Calculated properties

EuLiTeH in P4/nmm, tetragonal | SevenNet-0 (machine-learned potential) | bulk modulus 37 GPa